* titanium nitride Ti₃₅N₃₆ (P3m1, No. 156): r2SCAN net spin moment 0.00 μB per atom
* barium gallium zirconium oxide Ba₁₆GaZr₃O₂₄ (P1, No. 1): r2SCAN0 (remark: the magnetic order is undecided) net spin moment 0.02 μB per atom
* Gd15Ti9O40 (Pm): r2SCAN (remark: the magnetic order is undecided) net spin moment 0.09 μB per atom
* Al₈Ga₇InMnMg₇O₃₂ (P1, No. 1): r2SCAN (remark: the magnetic order is undecided) net spin moment 0.09 μB per atom
* bismuth gallium oxide Bi₂Ga₄O₉ (Pbam, No. 55): r2SCAN net spin moment 0.00 μB per atom
* AuPtTi₂BN (P3̄m1, No. 164): r2SCAN net spin moment 0.00 μB per atom
* YIr3 (P63/mmc): r2SCAN net spin moment 0.00 μB per atom
* ThPt3Be2 (P6/mmm): r2SCAN net spin moment 0.04 μB per atom
* Re₂Mn₄Fe₈Si₄Bi₅ (Cmmm, No. 65): r2SCAN net spin moment 1.54 μB per atom
* hafnium lead carbide Hf₂Pb₂C (R3̄m, No. 166): vdW-DF-cx net spin moment 0.00 μB per atom
* barium palladium hydride Ba₂PdH₄ (Pnma, No. 62): r2SCAN+rVV10 net spin moment 0.00 μB per atom
* Mo3Te4 (R-3): r2SCAN+rVV10 net spin moment 0.00 μB per atom
* half-Heusler HfNiSn (F-43m): r2SCAN net spin moment 0.00 μB per atom
* Zr₂GaNS₂ (P3̄m1, No. 164): r2SCAN net spin moment 0.00 μB per atom
* aluminum boride AlB₂ (P6/mmm, No. 191): PBEsol net spin moment 0.00 μB per atom
* Al₂Y₂La₂SrSiO₁₂ (I4₁/acd, No. 142): HSE06 net spin moment 0.00 μB per atom
* AlLaSrGeO₆ (P4₂/mmc, No. 131): r2SCAN net spin moment 0.00 μB per atom
* KCa₆O₈ (P2₁/c, No. 14): r2SCAN+U (remark: the magnetic order is undecided) net spin moment 0.07 μB per atom
* cesium calcium bismuth antimonide Cs₂Ca₂BiSb (Pmma, No. 51): r2SCAN+rVV10 net spin moment 0.00 μB per atom
* hafnium tantalum lead boride HfTa₃PbB₄ (Imm2, No. 44): r2SCAN net spin moment 0.00 μB per atom
* MgS5Br4 (P1): r2SCAN+rVV10 net spin moment 0.00 μB per atom
* terbium molybdenum silicide Tb₂MoSi₂ (C2/m, No. 12): r2SCAN (remark: 4f moments left out) net spin moment 0.00 μB per atom
* SnN2 (Pa-3): r2SCAN+rVV10 net spin moment 0.00 μB per atom
* silver aluminum tin telluride AgAl₂₃Sn₁₂Te₁₂ (P1, No. 1): HSEsol net spin moment 0.00 μB per atom
* TlY16Ni14PaO56 (C2/m): r2SCAN+U net spin moment 0.00 μB per atom
* yttrium silver fluoride YAgF₄ (Cm, No. 8): r2SCAN net spin moment 0.00 μB per atom
* CdBeTe2 (Pna21): r2SCAN net spin moment 0.00 μB per atom
* ThAu2Si2 (I4/mmm): r2SCAN net spin moment 0.00 μB per atom
* copper rhenium oxide CuReO₄ (P2/c, No. 13): r2SCAN+U+rVV10 net spin moment 0.00 μB per atom
* TiW(PO4)3 (R3c): r2SCAN+U net spin moment 0.00 μB per atom
* Pd₂₄MgEr₄Na₃O₃₂ (Imm2, No. 44): r2SCAN (remark: 4f moments left out) net spin moment 0.00 μB per atom
* ZnSc11N12 (Cmmm): PBEsol net spin moment 0.00 μB per atom